DFT results

magnesium gold antimonide MgAuSb [F-43m], (110)-oriented surface, film thickness 6.8 Å by r²SCAN+D3(BJ) => WF 4.3 eV
intermetallic Pt4GaSn(101) [P4/mmm], film thickness 13.7 Å by hybrid DFT (HSE06) => WF 4.5 eV
intermetallic RhPdZnAl(110) [P4mm], film thickness 6.4 Å by BLYP => WF 4.2 eV
intermetallic BaMgAg(100) [P4/nmm], film thickness 11.7 Å by DFT-PBEsol => WF 2.9 eV
platinum nickel silicide PtNiSi [P4/nmm], (001)-oriented surface, film thickness 12.0 Å by DFT (r2SCAN) => WF 4.8 eV
hafnium niobium tin sulfide HfNbSn2S8, 2D sheet by HSE12s => WF 5.8 eV
Hf5Se6Te4, Bi_Te (site 3 of 4) in a sheet, on 1 of 8 sublattice sites by BEEF-vdW (remark: doubtful) => WF 5.3 eV
Zr4GeC2S(11-20) [P-6m2], film thickness 5.0 Å by r²SCAN+D3(BJ) => WF 3.2 eV
intermetallic Ta5Ru(110) [P4/mmm], film thickness 11.3 Å by BLYP => WF 4.2 eV
gold tin antimonide AuSn2Sb [R-3m], (10-10)-oriented surface, film thickness 4.8 Å by hybrid DFT (HSE06) => WF 4.2 eV
intermetallic PtPdZn4, thin (100)-oriented layer, thickness t ≈ 8 Å (ordered-cell indices), Mg substitution at the outermost Zn sites by DFT-PBEsol => WF 3.1 eV
intermetallic V4Rh4Co(001) [I4/mmm], film thickness 3.6 Å by DFT (r2SCAN) => WF 4.5 eV
3C-Ag(311), film thickness 9.8 Å by DFT-PBEsol => WF 4.3 eV [expt.: Ag (fcc, Fm-3m): work function 4.26 eV]
Y3CuO [Cmcm], (100) surface, 3.6 Å film by hybrid DFT (HSE06) => WF 2.9 eV
LaFeAl4 [Pmma], (001) surface, 6.9 Å film by optPBE-vdW => WF 3.3 eV
intermetallic IrNi(10-10) [R-3m], film thickness 5.3 Å by DFT-PBEsol => WF 5.1 eV